First-principles data

When holes in SrBi6O4(PO4)4 (P-1) is calculated with r2SCAN+SOC (remark: The holes are so heavy that they may hop rather than move in bands, which the calculation assumes), the Seebeck coefficient (1e+18 cm⁻³ doping, 600 K) is 779 uV/K, the Seebeck coefficient (1e+19 cm⁻³ doping, 600 K) is 581 uV/K, the Seebeck coefficient (1e+20 cm⁻³ doping, 600 K) is 382 uV/K and the Seebeck coefficient (1e+21 cm⁻³ doping, 600 K) is 184 uV/K.